Calculated properties

Within r2SCAN + SOC, electron carriers in CaAu2GeSe4 [I222] is found to have a (PF/τ)_max (300 K) of 5.4 ×10¹⁰ W/(m K² s), a (PF/τ)_max (600 K) of 14 ×10¹⁰ W/(m K² s) and a (PF/τ)_max (900 K) of 25 ×10¹⁰ W/(m K² s).

Holes in the valence band of strontium peroxide (SrO2) [Pnma] was studied in HSE06 + SOC, where its (PF/τ)_max (300 K) equals 29 ×10¹⁰ W/(m K² s), its (PF/τ)_max (600 K) equals 63 ×10¹⁰ W/(m K² s) and its (PF/τ)_max (900 K) equals 76 ×10¹⁰ W/(m K² s).